Ba2ScAs2 (Ibam) (wavelength: 633, thickness: 10) was studied in GGA-PBEsol, where its mean absorption of a small sphere in water from 400 to 700 nm equals 8.8 μm² per μm³, its mean absorption of a small sphere in water from 700 to 1350 nm equals 7.1 μm² per μm³ and its mean ε2 of the transitions between bands from 800 to 2500 nm equals 6.7.
Within r2SCAN meta-GGA, the (110) facet of Cu4AgSn (F-43m) is found to have a surface energy of 1.21 J/m2.
Sc3SiTe2 (P-3m1) was studied in r2SCAN meta-GGA, where its computed band gap equals 0.00 eV.
HgBeS2 (Pna2_1) (wavelength: 355, thickness: 2000, diameter: 50, bias: 3, gap: HSE06, bands: semilocal) was studied in AMSET (on r2SCAN's bands), where its mobility of electrons in the photodiode equals 88.8 cm²/(V s) and its mobility of holes in the photodiode equals 12.6 cm²/(V s).
Within r2SCAN+U, PaVO5 (Pbcm) is found to have a density of 6.38 g/cm³ and an energy above competing phases of -27 meV/atom.
pyrite-type zinc diselenide was studied in r2SCAN meta-GGA, where its electronic permittivity by r2SCAN equals 10.22.
Within r2SCAN, from the Fermi surface, Sc2InN (P6_3/mmc) is found to have a mean plasma frequency of 4.23 eV.
orthorhombic germanium disulphide (gap: HSE06, wavelength: 589, thickness: 500) was studied in r2SCAN with independent particles and HSE06's gap, where absorption reaches 1 per μm (remark: by direct transitions alone, 0.09 eV above the indirect gap), where its photon energy at which absorption reaches 1 per μm equals 3.65 eV.